{"formula": "CoYbO3(100) slab", "sg": "Pnma, #62", "case": "10.8 Å film", "xc": "HSE06 hybrid DFT", "remark": "4f levels left out", "IP [eV]": 6.89}
{"formula": "PbAt2", "sg": "R-3m, #166", "case": "2D form, 1 layer", "xc": "rVV10", "IP [eV]": 5.99}
{"formula": "TiLaNaO4(100) slab", "sg": "P4/nmm, #129", "case": "9.4 Å film", "xc": "mBEEF", "IP [eV]": 5.15}
{"formula": "AlVO4", "sg": "Cmcm", "case": "(110) surface, 9.1 Å film", "xc": "DFT (PBEsol)", "IP [eV]": 7.77}
{"formula": "Cu2SiS3", "sg": "Fdd2", "case": "(010) surface, 5.5 Å film", "xc": "SG4", "IP [eV]": 5.18}
{"formula": "AlIn3N2As2(010) slab", "sg": "Cm, #8", "case": "3.6 Å film", "xc": "r2SCAN+rVV10", "IP [eV]": 5.51}
{"formula": "AlGaSc3N5(010) slab", "sg": "Imm2, #44", "case": "8.8 Å film", "xc": "vdW-DF-cx", "IP [eV]": 3.93}
{"formula": "Cd4MgTe5(11-20) slab", "sg": "R3m, #160", "case": "4.6 Å film", "xc": "DFT (PBEsol)", "IP [eV]": 5.48}
{"formula": "RhNbBaO6(11-20) slab", "sg": "P312, #149", "case": "7.9 Å film", "xc": "HISS", "IP [eV]": 7.55}
{"formula": "AlInS3", "case": "Se_S center (site 1 of 3) in a sheet, 1 in 24", "xc": "HISS", "IP [eV]": 7.83}
{"formula": "In2Zn2O5(11-20) slab", "sg": "R3m, #160", "case": "3.4 Å film", "xc": "DFT (PBEsol)", "IP [eV]": 5.79}
{"formula": "Ge2STe", "case": "2D form", "xc": "r2SCAN meta-GGA", "remark": "doubtful", "IP [eV]": 4.28}
{"formula": "nickel disulfide", "case": "Pt_Ni center in a sheet, 1 in 8", "xc": "DFT-LDA", "IP [eV]": 5.57}
{"formula": "BeZn3Te4", "sg": "I-42m", "case": "(100) surface, 11.9 Å film", "xc": "HSE06 hybrid DFT", "IP [eV]": 5.98}
{"formula": "Ga3In3STe5", "case": "2D form", "xc": "HSE06 hybrid DFT", "remark": "doubtful", "IP [eV]": 5.66}
{"formula": "ZnHgS2", "case": "slab model of the (100) surface, about 10 Å thick (on the ordered crystal's own axes), with Te for the outermost S", "xc": "DFT (PBEsol)", "IP [eV]": 5.36}